First-principles data

## HCOOH* → CHOH* + O* on Ru(10-15) with 2.2 trimethylenemethane units per nm² preadsorbed, 1.35 nm² cell, tmm: trimethylenemethane
r2SCAN+rVV10//rev-vdW-DF2 results
remark: the same calculation in rev-vdW-DF2 missed its lab check on clean surfaces' barriers; the layer has a lower arrangement that the search missed; counts from the reactant's rearranged layer; the search may have missed a lower arrangement of the layer; any barrier to entering the layer is left out
E_a,app (from the gas-phase reactant): -0.65 eV